DFT results

At the DFT (PBE) level, C incorporated on the N sublattice (C_N) (site 4 of 4) in monoclinic ordered In0.5Ga0.25Al0.25N (Pm) (1 in every 16 substituted) shows a computed largest Eg near the Fermi energy of 0.733 eV and a computed HOMO-LUMO energy gap ΔEHL of 0.000 eV.